- FeCoSi in P3m1, +2% biaxial strain in the (11-20) plane, other dimensions held: MGGAC magnetic moment per atom 1.0 μB/atom